Simulation summary

Within PET-OMAD-S (machine-learned potential), ScRbO₂ (P6₃/mmc, #194) (at 3 GPa) is found to have a softest optical mode frequency at q = 0 (negative if unstable) of 72.74 1/cm.